DFT results

* K2LaPuO6 (space group Fm-3m): r2SCAN+U formation energy per atom -2.68 eV/atom
* Lu3AlO6 (space group R-3): r²SCAN electron occupation of the 5d subshell per lutetium atom 1.2, occupied Lu 5d band center relative to the valence band maximum -2.65 eV, electron occupation of the 4f subshell per lutetium atom 14, occupied Lu 4f band center relative to the valence band maximum -1.55 eV, electron occupation of the 3p subshell per aluminum atom 0.6, occupied Al 3p band center relative to the valence band maximum -3.64 eV
* C11H18Cl2N4OZn (space group P-1): r2SCAN+rVV10 formation energy per atom -0.29 eV/atom
* MnRh12Ir3 (space group P4/mmm): r²SCAN closest Rh–Ir contact distance 2.68 Å, Rh–Rh nearest-neighbor distance 2.68 Å, closest Mn–Rh contact distance 2.69 Å